With PET-OMat-S (machine-learned potential), we obtain for BaCu2Si (1 0 0) (#59) (8.3 Å film) a surface energy per unit area of 0.73 J/m2.
Calculations on the point defect W_Mo (next to 6 Al and 8 Mo) in Mo4Al3 (#139) (1 in 20) with HSE06 yield a DOS within ~0.4 eV of EF of 0.368 states/eV per atom.